| formula | symmetry | system | theory | remark | result |
|---|---|---|---|---|---|
| OH/H-terminated Si0.5Ge0.5(100) (OH on Si and H on Ge of each dimer, alternating sides along the row) | - | C atom (in C6H18HfN3; bonded to 3 H and N; one of 6 alike) of the adsorbed product of the step O-H* + Hf(NMe2)4 → O-Hf(NMe2)3* + HNMe2, adsorbate coverage of 0.82 per nm² | r2SCAN ΔSCF on r2SCAN+rVV10 geometries | its lab check passed, but had no case like this; one random arrangement of the alloy; the product may have lower forms | BE(C 1s) relative to E_vac of the surface prior to adsorption (single-line experimental calibration) 290.34 eV |
| diamond cubic Si | Fd-3m | interstitial As, charge 0, spin 1/2, about Cs symmetry, nucleus: Si with 4 Si at 2.32 to 2.36 Å, 4.72 Å from the atom with the most spin, mean of 2 alike | DD-PBE0 on HSE06 geometries | the isotropic part lacks core polarization | isotropic part of the ²⁹Si hyperfine tensor -44.3 MHz; ²⁹Si dipolar hyperfine coupling T (A∥ = a_iso + 2T) -4.16 MHz |
| orthorhombic YRh3Si2 | Imma | r2SCAN cell and atomic positions, with b > a > c | LAK + Boltzmann transport with a constant mean free path | not checked against measurements | orbital magnetoresistance with the field perpendicular to the current (three-axis average, field × mean free path = 100 T nm) 2.1 %; orbital magnetoresistance with the field perpendicular to the current (three-axis average, field × mean free path = 1000 T nm) 70 %; orbital Δρ/ρ (B ∥ I, three-axis average, Bℓ = 100 T nm) 0.79 %; orbital Δρ/ρ (B ∥ I, three-axis average, Bℓ = 1000 T nm) 14 % |
| gaseous SiMeCl | - | name: chloro(methyl)silicon | PBE0-D3(BJ)//ωB97X-D3(BJ) | this method's mean absolute error is over its lab check's limit | electron affinity (adiabatic) 0.94 eV |
| amorphous gallium zinc oxide with an atomic Ga:Zn ratio of 1:2 | - | O atom (bonded to 2 Ga; 3.84 Å from the defect) at interstitial H (charge +1; as a hydroxyl; nearest metals Zn at 2.5 Å, Zn at 2.7 Å, Zn at 2.8 Å, Ga at 2.8 Å and Ga at 3.1 Å) | r2SCAN | such values missed their lab check; a learned potential made the glass; includes a lasting rearrangement of the glass; the sign means little, as η is near 1 | ¹⁷O quadrupolar coupling constant C_Q -4.70 MHz; EFG asymmetry parameter η 0.91 |
| InP (indium phosphide) | - | H_i-Be_In, charge 0, C3v symmetry, local vibrational mode: the highest of 7 found about its light atoms, mainly a stretch of P-H | r2SCAN | further local modes may be missing | harmonic frequency 2328 cm-1; harmonic mode frequency ω (64-site supercell, Brillouin zone sampled at one point) 2345 cm-1; harmonic wavenumber with deuterium substituted for the hydrogen atom of the defect 1672 cm-1 |
| AlN(10-10) terminated by Al–NH2 and N–H groups (one per surface Al and N, respectively) | - | reaction N-H* + BCl3 → N-BCl2* + HCl (first ligand exchange), slab area 0.93 nm² per cell | HSE06-D3(BJ)//r2SCAN+rVV10 | - | calculated band gap of the thin slab before the reaction step (surface states included) 4.92 eV; position of the slab's highest filled level on the vacuum scale prior to the reaction step -5.92 eV; slab ε_LUMO referenced to the vacuum level (before reaction) -1.00 eV; calculated energy gap of the reacted thin slab including surface states once any gaseous product has left 4.88 eV; position of the slab's highest filled level on the vacuum scale following the reaction and release of any volatile product -6.65 eV; vacuum-referenced LUMO level of the slab after the step and desorption of any gaseous product -1.77 eV |
| gaseous NbMe2⁻ | - | quintet, anion of: dimethylniobium | ωB97M-V//ωB97X-D3(BJ) | the singlet is spin-contaminated, so the true gap may differ much; a ground state's spin is unsure | E_el(S = 0) − E_el(S = 2) 0.35 eV |
| amorphous indium zinc oxide with an atomic In:Zn ratio of 1:5 | - | Zn atom (bonded to 4 O; 2.51 Å from the defect) at an O vacancy holding two H (charge 0; as two H on metals; the missing O was bonded to 3 In; nearest metals In at 2.0 Å, In at 2.3 Å, In at 2.8 Å, Zn at 3.5 Å and Zn at 3.6 Å) | r2SCAN | such values missed their lab check; a learned potential made the glass | ⁶⁷Zn NMR quadrupolar coupling parameter C_Q 15.4 MHz; EFG asymmetry parameter η 0.75 |
| β-Si3N4 | P63/m | Bi on Si's site, net spin 0 μB at charge -1 and 1 μB at charge -2 | HSE06 | it has rearranged away from the named sites | ε(-2/-1) − E_v 4.85 eV; E_c − ε(-2/-1) 0.92 eV |
| amorphous In-Ga-Zn oxide (In:Ga:Zn = 2:3:1) | - | O atom (bonded to 2 Ga and 1 Zn; 1.96 Å from the defect) at interstitial H (charge +1; as a hydroxyl; nearest metals Ga at 2.4 Å, Ga at 2.7 Å, In at 2.7 Å, Zn at 2.8 Å and Ga at 2.9 Å) | r2SCAN | such values missed their lab check; a learned potential made the glass | ¹⁷O quadrupolar coupling constant C_Q 4.44 MHz; EFG asymmetry parameter η 0.62 |
| amorphous indium gallium oxide with an atomic In:Ga ratio of 2:1 | - | O atom (bonded to 4 In; 3.14 Å from the defect) at an O vacancy (charge 0; the missing O was bonded to 2 In and 1 Ga; nearest metals In at 1.7 Å, In at 1.7 Å, Ga at 2.6 Å, Ga at 3.1 Å and Ga at 3.3 Å) | r2SCAN | such values missed their lab check; a learned potential made the glass; it may ionize in a larger cell | ¹⁷O quadrupolar coupling constant C_Q 2.61 MHz; EFG asymmetry parameter η 0.78 |
| polar orthorhombic (Pca21) ZrO2 with Al on 12.5% of the cation sites and Ta on 12.5% of the cation sites | - | mechanically free, single Zr24Al4Ta4O64 SQS, monodomain, long axis as 1, polarization as 3, sign of P taken from the fluorite reference | LDA | not checked against measurements | piezoelectric tensor component e33 -1.58 C/m²; piezoelectric tensor component e31 -2.06 C/m²; piezoelectric tensor component e32 -1.73 C/m²; piezoelectric tensor component e15 -0.19 C/m²; piezoelectric tensor component e24 1.26 C/m² |
| an extra Zn atom in amorphous Al3O3N | - | charge +2, Fermi level at mid-gap, mean over cells' lowest sites | HSE06 on r2SCAN geometries | not checked against measurements; a learned potential made the glass; the glass settled further in some cells | solution energy referenced to the isolated Zn atom -0.32 eV |
| gas-phase reaction Li(NEtMe) → Li + NEtMe | - | - | a collision-limit estimate on PBE0-D3(BJ) | not checked against measurements | log10 of the upper-bound first-order rate constant (s⁻¹) in the high-pressure limit at 200 °C -8.1; log10 of the upper-bound first-order rate constant (s⁻¹) in the high-pressure limit at 300 °C -3.9; log10 of the upper-bound first-order rate constant (s⁻¹) in the high-pressure limit at 400 °C -0.8 |
| amorphous oxide with a metal composition of In:Ga:Zn = 1:3:2 | - | Ga atom (bonded to 4 O; 3.37 Å from the defect) at an O vacancy (charge +2; the missing O was bonded to 1 In, 1 Ga and 2 Zn; nearest metals In at 2.4 Å, Zn at 2.5 Å, Zn at 2.8 Å, Ga at 3.0 Å and Ga at 3.3 Å) | r2SCAN | not checked against measurements; a learned potential made the glass; without the cell's charged background, about 0.2 eV higher per unit of positive charge; with the core hole its sign may differ | ΔE_B(Ga 1s, initial state) with respect to the pristine-film Ga average 0.18 eV; initial-state Ga 1s core-level binding energy shift relative to the same atom in the defect-free structure -0.01 eV |